First-principles data

crystal; symmetry; functional; occupation n_5p per In atom; DOS-weighted average of E − E_F over occupied In 5p states [eV]
Ta2Pt9In; P4/mmm; r²SCAN; 2.2; -5.12